Crystal	Symmetry	System	Theory	Result
InZr2Te4	P2/m	wavelength: 555, thickness: 200	PBEsol	CIELAB yellow-blue coordinate b* -5; chroma in the L*a*b* color space 5; solar absorptivity of a planar surface 59 %; daylight transmittance at a film thickness of 200 nm 0.00 %; hyperbolic window width ΔE 0.10 eV; polarised reflectance contrast ΔR at 555 nm 14 points
monoclinic C3 Cr2 Ta2	#12	wavelength: 633, thickness: 10	PBEsol	CIELAB yellow-blue coordinate b* 2; chroma in the L*a*b* color space 4; solar absorptivity of a planar surface 42 %; daylight transmittance at a film thickness of 10 nm 24 %; hyperbolic window width ΔE 0.00 eV; polarised reflectance contrast ΔR at 633 nm 9 points